formula & case & functional & remark & result \\
\hline
In-Ga-O in the amorphous phase (In:Ga at. ratio 1:2) & Ga atom (bonded to 5 O; 3.30 Å from the defect) at an O vacancy with one H 3.6 Å away (charge -1; as H on metal; the missing O was bonded to 1 In and 2 Ga; the metals nearest to the vacant site are In at 1.5 Å, Ga at 1.7 Å, In at 2.5 Å, Ga at 3.0 Å and Ga at 3.3 Å) & r2SCAN & such values missed their lab check; a learned potential made the glass; metals trap two of the electrons, and in HSE06 such forms are almost never as stable as charge +1 & ⁷¹Ga QCC (C_Q) 9.1 MHz; electric-field-gradient (EFG) asymmetry η 0.29 \\
amorphous Ga-Zn oxide (Ga:Zn = 2:1) & Ga atom (bonded to 4 O at 1.80 to 1.92 Å), defect-free, quenched sample 8 & LAK on r2SCAN geometries & such values missed their lab check; a learned potential made the glass & ⁷¹Ga QCC (C_Q) 29.3 MHz \\
am-Ga$_{2}$O$_{3}$ & Ga atom (bonded to 4 O; 3.45 Å from the defect) at an O vacancy with one H 3.0 Å away (charge -1; as H on metal; the missing O was bonded to 3 Ga; the metals nearest to the vacant site are Ga at 1.5 Å, Ga at 1.8 Å, Ga at 2.3 Å, Ga at 3.2 Å and Ga at 3.5 Å) & r2SCAN & such values missed their lab check; a learned potential made the glass; metals trap two of the electrons & ⁷¹Ga QCC (C_Q) -23.6 MHz; electric-field-gradient (EFG) asymmetry η 0.46 \\
amorphous oxide with a metal composition of In:Ga:Zn = 1:4:1 & Ga atom (bonded to 4 O; 3.04 Å from the defect) at interstitial H (charge +1; as a hydroxyl; nearest metals Ga at 2.3 Å, In at 2.8 Å, Ga at 3.0 Å, Zn at 3.1 Å and Ga at 3.2 Å) & r2SCAN & such values missed their lab check; a learned potential made the glass; includes a lasting rearrangement of the glass & ⁷¹Ga QCC (C_Q) 13.1 MHz; electric-field-gradient (EFG) asymmetry η 0.15 \\
Ga-Zn-O in the amorphous phase (Ga:Zn at. ratio 1:1) & Ga atom (with a share of the trapped electrons; neighbours O at 1.87, 1.90 and 1.99 Å; nearest metal Ga at 2.46 Å; 4.18 Å from the defect) at interstitial H (charge -1; as a hydroxyl; nearest metals Zn at 2.4 Å, Zn at 2.5 Å, Ga at 2.6 Å, Ga at 2.8 Å and Zn at 3.0 Å) & HSE06 on r2SCAN geometries & such values missed their lab check; a learned potential made the glass; metals trap two of the electrons; includes a lasting rearrangement of the glass & ⁷¹Ga QCC (C_Q) 21.9 MHz; electric-field-gradient (EFG) asymmetry η 0.52 \\
amorphous oxide with a metal composition of In:Ga:Zn = 2:3:1 & Ga atom (bonded to 4 O at 1.82 to 1.89 Å), undefected host, quenched structure no. 3 & r2SCAN with semicore states & such values missed their lab check; a learned potential made the glass & ⁷¹Ga QCC (C_Q) 18.5 MHz \\
In-Ga-O in the amorphous phase (In:Ga at. ratio 1:5) & Ga atom (bonded to 4 O; 2.91 Å from the defect) at interstitial H (charge -1; as a hydroxyl; nearest metals Ga at 2.4 Å, In at 2.6 Å, Ga at 2.6 Å, Ga at 2.9 Å and In at 3.2 Å) & LAK on r2SCAN geometries & such values missed their lab check; a learned potential made the glass; metals trap two of the electrons, and in HSE06 such forms are almost never as stable as charge +1; includes a lasting rearrangement of the glass & ⁷¹Ga QCC (C_Q) 12.1 MHz \\
a-InGaZnO$_{4}$ (cooling rate 3 K/ps) & Ga atom (bonded to 4 O; 3.92 Å from the defect) at interstitial H (charge -1; as a hydroxyl; nearest metals Zn at 2.5 Å, In at 2.5 Å, Zn at 2.5 Å, In at 2.6 Å and Zn at 2.6 Å) & r2SCAN & such values missed their lab check; a learned potential made the glass; it may ionize in a larger cell; metals trap two of the electrons, and in HSE06 such forms are almost never as stable as charge +1; includes a lasting rearrangement of the glass & ⁷¹Ga QCC (C_Q) 13.4 MHz; electric-field-gradient (EFG) asymmetry η 0.28 \\